Calculations on OsO2 (P42/mnm) (r2SCAN structure) with r2SCAN+SOC yield a ballistic conductance per unit area across the (001) plane of 0.335 ×10¹⁵ S/m², a ballistic conductance per unit area across the (100) plane of 0.326 ×10¹⁵ S/m², a ballistic conductance per unit area across the (110) plane of 0.344 ×10¹⁵ S/m², a ballistic conductance per unit area across the (101) plane of 0.336 ×10¹⁵ S/m² and a ballistic conductance per unit area across the (111) plane of 0.337 ×10¹⁵ S/m².
With r2SCAN-D4//ωB97X-D3(BJ), we obtain for the reactant complex of the gas-phase oxidative addition RhCp + CH4 → RhH(CH3)Cp (triplet state) (remark: not checked against measurements) a H(298 K) − ΣH(free reactants, 298 K) of -56.8 kJ/mol.
With LAK on r2SCAN geometries, we obtain for an O atom (bonded to 4 In; 3.26 Å from the defect) at interstitial H (charge +1; as a hydroxyl; nearest metals Ga at 2.4 Å, In at 2.7 Å, Ga at 2.8 Å, In at 2.9 Å and In at 3.1 Å) in a-InGaO (In:Ga = 1:1) (remark: such values missed their lab check; a learned potential made the glass; includes a lasting rearrangement of the glass) a ¹⁷O quadrupolar coupling constant C_Q of 1.41 MHz.
With LAK on r2SCAN geometries, we obtain for an O atom (neighbours Ga at 1.86 Å (which has 3 O), In at 2.14 Å (5 O), In at 2.16 Å (6 O); 2.9 Å from the defect) at an O vacancy (charge +1; the missing O was bonded to 1 In, 1 Ga and 2 Zn; nearest metals Ga at 1.8 Å, Zn at 2.2 Å, Zn at 2.3 Å, In at 2.5 Å and Zn at 3.5 Å) in non-crystalline In–Ga–Zn oxide with [In]:[Ga]:[Zn] = 2:1:3 (remark: not checked against measurements; a learned potential made the glass; this form is never the stable one in HSE06) a ¹⁷O a_iso of -40.8 MHz, a ¹⁷O hyperfine coupling A_xx (smallest-magnitude principal value) of -31.9 MHz, an oxygen-17 principal hyperfine parameter A of intermediate magnitude of -32.6 MHz and a principal value of A(¹⁷O) with the largest magnitude of -58.0 MHz.
With scalar-relativistic r2SCAN, we obtain for an isolated neutral Ar–Xe atom pair (spin treatment: unrestricted, state: lowest found) a N_α − N_β at R = 0.7 Å of 2, a N_α − N_β at R = 0.8 Å of 2, a N_α − N_β at R = 0.9 Å of 2, a N_α − N_β at R = 1 Å of 2, a N_α − N_β at R = 1.1 Å of 2 and a N_α − N_β at R = 1.2 Å of 2.
Calculations on a substitutional Co dopant in elemental tantalum (Ta) (Im-3m) with DFT (PBEsol) (remark: this method missed its lab check) yield a formation energy change ΔE_form for a -1.5% hydrostatic change in cell volume of -152 meV, a formation energy change ΔE_form for a +1.5% hydrostatic change in cell volume of 146 meV, a formation energy shift under -2% in-plane biaxial strain on (110) of -223 meV, a formation energy shift under +2% in-plane biaxial strain on (110) of 155 meV, a strain-induced shift in formation energy, uniaxial stress along [100], ε = -1% of -28 meV and a strain-induced shift in formation energy, uniaxial stress along [100], ε = +1% of 25 meV.
With rev-vdW-DF2, we obtain for the reaction MoO2(C2H5)Br* → MoO2Br* + C2H5* on Mo(110) (remark: this method missed its lab check) a barrier height from the adsorbed reactant to the transition state of 0.55 eV.
Calculations on the reaction WF4Cl(g) + e⁻ → WF3Cl⁺(g) + F⁻(g) + e⁻ with PBE0-D3(BJ)//ωB97X-D3(BJ) (remark: not checked against measurements) yield a thermochemical threshold E_th(0 K) of 10.03 eV.
Calculations on the reaction C6H9* + H2 → hexyne + H* at a full inhibitor layer of 3-hexyne (bound by hexyne → C6H9* + ½ H2; 2.7 per nm²) on clean Cu(111) (10 Pa gas pressure, 1.48 nm² cell) with transition-state theory on optB88-vdW//r2SCAN+rVV10 (remark: r2SCAN+rVV10 missed its lab check on layers' densities and losses; a higher saddle may lie on the way; the loss may only thin the layer) yield a log10 of the net rate per site in s⁻¹ at 150 °C, ignoring competing reactions of -6.2, a log10 of the net rate per site in s⁻¹ at 250 °C, ignoring competing reactions of -4.4, a log10 of the net rate per site in s⁻¹ at 350 °C, ignoring competing reactions of -3.2 and a log10 of the net rate per site in s⁻¹ at 450 °C, ignoring competing reactions of -2.3.
Calculations on the reaction Ru(tmm)(CO)3 → Ru(CO)3* + tmm* (Ru(tmm)(CO)3 = tricarbonyl(trimethylenemethane)ruthenium) at a full inhibitor layer of aniline (bound by aniline → C6H6N* + H*; 4.5 per nm²) on bare C54-TiSi2(001) (1.57 nm² cell, gas at 10 Pa) with transition-state theory on rev-vdW-DF2//r2SCAN+rVV10 (remark: not checked against measurements; from a constrained structure, not a true saddle; the final products' energy is unknown; the inhibitors move aside, over an unknown barrier; the slab has a lower form; with estimated vibrations) yield a log10 of the net rate per site in s⁻¹ at 150 °C, ignoring competing reactions of -46.1, a log10 of the net rate per site in s⁻¹ at 250 °C, ignoring competing reactions of -37.8 and a log10 of the net rate per site in s⁻¹ at 350 °C, ignoring competing reactions of -32.0.
Calculations on the reaction Ti(CH3)2* + H* → Ti(CH3)* + CH4* on the N/Ti-terminated TiN(100) surface with harmonic transition-state theory on optB88-vdW//rev-vdW-DF2 (remark: the same calculation in rev-vdW-DF2 missed its lab check on barriers; only an estimate, as no saddle converged) yield a log10 of the backward rate constant in site⁻¹ s⁻¹ at 300 °C and unit coverages of 12.2.
With r2SCAN+rVV10, we obtain for the reaction H* + H* → H2(g) (recombinative desorption) at neighbouring atoms of two dimers in one row (Si-H and Si-H) on otherwise clean Si0.5Ge0.5(001)-2×1 (2.46 nm² cell) (remark: this method missed its lab check on barriers; one random arrangement of the alloy) an activation barrier of 2.02 eV and a reverse activation barrier measured from the adsorbed final state of 0.24 eV.
Calculations on the gas-phase dissociative electron attachment e⁻ + ZnCl → Zn + Cl⁻ with PBE0-D3(BJ)//ωB97X-D3(BJ) (remark: not checked against measurements) yield a thermochemical threshold E_th(0 K) of -1.30 eV.
Calculations on the gas-phase DEA pathway of B(CF3)Cl2 with BCl2⁻ as the ionic fragment and CF3 as the neutral fragment with ωB97M-V//ωB97X-D3(BJ) (remark: not checked against measurements) yield a thermochemical threshold E_th(0 K) of 2.98 eV.
Calculations on the band of the symmetric C-H stretch of CH3 bonded to N (2 modes per cell) at the reacting site after the step O-H* + O-Hf(C5H5)(NMe2)2* → (O)2Hf(C5H5)(NMe2)* + HNMe2 (earlier: HfCp(NMe2)3 binds at O-H and loses NMe2 as HNMe2) on amorphous SiO2 with 4.1 OH per nm² (1.5 nm² cell) with DFT (PBEsol) (remark: such values missed their lab check in r2SCAN+rVV10; one small patch, and a learned potential made the glass; the product may have lower forms) yield an intensity-weighted mean harmonic frequency of 2873 1/cm.
With DFT (PBEsol), we obtain for tetragonal (P42/nmc) ZrO2 (clamped to the polar phase's (011) plane at +2% biaxial strain, in its own lowest orientation) (remark: not checked against measurements) a smallest of the three pseudocubic lattice parameters of 5.069 angstrom, a length of the middle pseudocubic axis of 5.069 angstrom and a longest edge of the pseudocubic cell of 5.362 angstrom.
With harmonic transition-state theory on r2SCAN+rVV10//rev-vdW-DF2, we obtain for the detachment of a ligand from Ru(acac)3* to form Ru(acac)2* and acac* on the (0001) facet of ruthenium (acac: acetylacetonate) (remark: the same calculation in rev-vdW-DF2 missed its lab check on barriers; an adsorbed state has a lower form, perhaps behind a barrier; DFT didn't follow the whole path) a decadic logarithm of the forward rate coefficient in s⁻¹ at 200 °C of 8.3, a decadic logarithm of the forward rate coefficient in s⁻¹ at 300 °C of 9.0 and a decadic logarithm of the forward rate coefficient in s⁻¹ at 400 °C of 9.6.
Calculations on the gas-phase dissociative ionization e⁻ + Mo(NtBu)2(NH2)2 → Mo(NtBu)2(NH2)⁺ + NH2 + 2 e⁻ with r2SCAN-D4//ωB97X-D3(BJ) (remark: not checked against measurements) yield a thermochemical threshold E_th(0 K) of 10.03 eV.
Calculations on the reaction Si-N + NH3 → Si-NH2 + H-N of one molecule with one Si-N bond in hydrogenated amorphous SiCN with 21 atomic percent hydrogen (simulated as Si46N32C26H28) (at one 1.84 Å bond picked for a low transition state, with the attacked Si bonded to 1 N and 3 C, and the leaving N to 3 Si at angles of 84° and 132° to the bond, with the molecule beside it, before it reacts) with r2SCAN+rVV10 (remark: the glass is a bond-switching model) yield a distance of the departing nitrogen atom from the attacked silicon atom of 1.91 angstrom, a Si(attacked)–N(molecule) distance of 2.00 angstrom, a N(molecule)–H(transferred) distance of 1.02 angstrom and a distance between the leaving-group nitrogen and the transferring hydrogen of 2.25 angstrom.
Calculations on aq. H2O2 oxidation of Si(OH)3-SnH3 (Si-Sn bond, SiGeSn cluster model) (reactants plus 3 explicit H2O, etchant conc. 1 M, multistep oxidative route) with ωB97M-V/SMD//B3LYP-D4 (remark: this method missed its lab check) yield a gas-phase electronic contribution to ΔG‡ at 25 °C of 13.9 kJ/mol, a continuum solvation correction ΔΔG_solv to the free-energy barrier at 25 °C of -1.6 kJ/mol, a zero-point correction to the Gibbs free energy barrier at 25 °C of 2.4 kJ/mol, a ΔH_therm contribution to ΔG‡(25 °C) of -3.7 kJ/mol and an entropy term (-TΔS) of the free energy barrier at 25 °C of 59.4 kJ/mol.
Calculations on gaseous Si2Cl6 (name: hexachlorodisilane (HCDS)) with ωB97M-V//ωB97X-D3(BJ) yield a first vertical ionization energy of 10.61 eV and an adiabatic ionization potential of 9.82 eV.
With r2SCAN + Boltzmann transport with a constant mean free path, we obtain for Ni3Sb (Pmmn) (r2SCAN structure, axes a < c < b) (remark: this method missed its lab check; the bands' parts of the mean Hall coefficient nearly cancel, so unequal scattering could change even its sign) a single-band carrier concentration at 295 K from the absolute value of the mean R_H of 46.1 ×10²² cm⁻³ and a Hall mobility per nm of mean free path at 295 K of 0.157 cm²/Vs.
With HSE06 hybrid DFT, we obtain for an Al dopant on a Ga site adjacent to a N dopant on an O site in indium gallium zinc oxide (InGaZnO4) (P2/m) (cation-ordered structure, lowest-energy configuration for each charge state) (remark: the pair may not be bound; not checked against measurements) a relaxation volume in charge state -1 with the Fermi level at the valence band maximum of -1.9 Å3, a relaxation volume for q = -1, E_F at the CBM of -5.6 Å3, a sensitivity of the defect formation energy to biaxial tensile strain in the (001) plane, charge state -1, electron chemical potential at the VBM of -18 meV/% and a first derivative of the defect formation energy with respect to tensile strain, [100] uniaxial stress, q = -1, Fermi level pinned at the top of the valence band of 6 meV/%.
Calculations on (111) cleavage through a layer of substitutional Cr on Al sites in aluminium (Al) (Fm-3m) (3.63 Cr atoms/nm² (1 per 4 primitive surface cells), charge-neutral supercell, cleaved between atomic layers 2.30 Å apart) with r2SCAN+rVV10 on r2SCAN geometries (remark: the same calculation in r2SCAN missed its lab check) yield a segregation energy per Cr atom from the bulk to the relaxed fracture surface (negative for an embrittler) of 0.19 eV and a relaxed (W_sep − W_sep,pure)/W_sep,pure of 4.9 %.
With transition-state theory on optB88-vdW//r2SCAN+rVV10, we obtain for Mo(CO)6 adsorbed on a full inhibitor layer of octylphosphonic acid (bound by OctPO3H2 → PC8H18O3* + ½ H2; 5.4 per nm²) on clean W(110) (lateral cell area: 1.48 nm²) (remark: not checked against measurements; with estimated vibrations) an activation energy for molecular desorption from the Arrhenius equation at 250 °C of 0.60 eV, a log10 of the rate coefficient for molecular desorption in s⁻¹ at 150 °C of 9.3, a log10 of the rate coefficient for molecular desorption in s⁻¹ at 250 °C of 10.7 and a log10 of the rate coefficient for molecular desorption in s⁻¹ at 350 °C of 11.6.
With PBEsol on rescaled r2SCAN geometries (VASP), we obtain for Sc_Al at the ISF on the (111) plane in aluminium antimonide (AlSb) (F-43m) (charge state 0) (remark: not checked against measurements) a segregation energy at the site closest to the fault plane (negative = bound) of -0.070 eV.
With ωB97X-D3(BJ), we obtain for gaseous PtHMe3 (name: hydridotrimethylplatinum) a zero-point vibrational energy of 3.193 eV.
Calculations on single Sn atom on free-standing graphene with a six-atom vacancy (one ring removed) whose 6 edge atoms are each terminated by one F with HSE06+rVV10 on r2SCAN+rVV10 geometries (remark: the same calculation in r2SCAN+rVV10 missed its lab check; the highest hop lies on one face, not in the crossing) yield a transition-state energy for penetration relative to the free atom of 0.35 eV and a saddle-point energy for permeation through the sheet, relative to an adatom on the pristine sheet of 0.81 eV.
With r2SCAN meta-GGA, we obtain for an In atom (bonded to 6 O; 3.59 Å from the defect) at an O vacancy holding two H (charge 0; as two H on metals; the missing O was bonded to 2 In and 1 Zn; nearest metals Zn at 1.9 Å, In at 2.0 Å, In at 2.1 Å, In at 3.1 Å and In at 3.4 Å) in amorphous In-Zn oxide (In:Zn = 1:1) (remark: such values missed their lab check, which had only other elements; a learned potential made the glass; includes a lasting rearrangement of the glass) a quadrupole coupling constant C_Q of ¹¹⁵In of 220 MHz and an EFG tensor asymmetry of 0.26.
With HSE06 on r2SCAN geometries, we obtain for an O atom (bonded to 4 In; 3.90 Å from the defect) at an O vacancy holding two H (charge +2; as one H on metal and a hydroxyl; the missing O was bonded to 4 In; nearest metals In at 2.0 Å, In at 2.3 Å, In at 2.4 Å, In at 3.0 Å and In at 3.7 Å) in amorphous In2O3 (remark: such values missed their lab check; a learned potential made the glass) a ¹⁷O quadrupolar coupling constant C_Q of 1.71 MHz.
Calculations on an isolated pair of neutral Na and Fe atoms (lowest electronic state found, classical scattering by the repulsive part of the potential, by centre-of-mass energy) with scalar-relativistic CCSD(T) (remark: not checked against measurements) yield an elastic momentum-transfer cross section Q_m at 100 eV of 2.76 Å², an elastic momentum-transfer cross section Q_m at 300 eV of 1.52 Å², an elastic momentum-transfer cross section Q_m at 1000 eV of 0.705 Å² and an elastic momentum-transfer cross section Q_m at 3000 eV of 0.325 Å².
Calculations on InP (F-43m) with Te on 3.7% of the P sites (7.3×10²⁰ cm⁻³) (periodic array of neutral dopants, at the undoped r2SCAN+rVV10 lattice, no spin-orbit coupling) with LAK on r2SCAN geometries (remark: not checked against measurements; the sampled k-points may miss some valleys) yield a Fermi energy measured from the bottom of the conduction band of 0.811 eV.